DFT results

| Formula | System | Functional | Remark | Result |
|---|---|---|---|---|
| one N atom on free-standing graphene with a Stone-Wales defect | at its landing site | r2SCAN+rVV10 | - | harmonic wavenumber of the guest with the sheet held still (highest mode) 953 cm-1; harmonic wavenumber of the guest with the sheet held still (2nd highest mode) 761 cm-1; harmonic wavenumber of the guest with the sheet held still (3rd highest mode) 405 cm-1 |
| one F atom on free-standing pristine monolayer 1H-MoS2 | at the transition state for passing through | r2SCAN+rVV10 | bonds of the sheet break open | harmonic wavenumber of the guest with the sheet held still (highest mode) 573 cm-1; harmonic wavenumber of the guest with the sheet held still (2nd highest mode) 364 cm-1; harmonic wavenumber of the guest with the sheet held still (3rd highest mode, negative if imaginary) -246 cm-1 |
| one Se atom on free-standing monolayer h-BN with a four-atom hole (one N and its three neighbours) whose 6 rim atoms each carry one H | where it lands | r2SCAN+rVV10 | within the noise | harmonic wavenumber of the guest with the sheet held still (3rd highest mode) 69 cm-1 |
| one Cl atom on suspended h-BN monolayer with a four-atom hole around a removed N and its three neighbours, 6 rim dangling bonds each capped by one H | activated complex for permeation | r2SCAN+rVV10 | - | harmonic wavenumber of the guest with the sheet held still (highest mode) 261 cm-1; harmonic wavenumber of the guest with the sheet held still (2nd highest mode) 216 cm-1 |
| one C atom on free-standing pristine monolayer h-BN | at the transition state for passing through | r2SCAN+rVV10 | bonds of the sheet break open | harmonic wavenumber of the guest with the sheet held still (highest mode) 1122 cm-1; harmonic wavenumber of the guest with the sheet held still (2nd highest mode) 644 cm-1; harmonic wavenumber of the guest with the sheet held still (3rd highest mode) 321 cm-1 |
| one Se atom on suspended single-layer 1H-MoS$_{2}$ with one upper-face S replaced by O | activated complex for permeation | r2SCAN+rVV10 | bonds of the sheet break open; new bonds form within the sheet | harmonic wavenumber of the guest with the sheet held still (highest mode) 300 cm-1; harmonic wavenumber of the guest with the sheet held still (2nd highest mode) 147 cm-1 |